At the r²SCAN level, Y₃Si₂ [Immm, orthorhombic] shows a net magnetic moment μ of 0.2 μB/atom.
According to r²SCAN+rVV10, BaRe₂O₈ [P3̄m1, trigonal] has a calculated minimum direct band gap of 4.39 eV and a calculated E_g^SOC of 4.36 eV.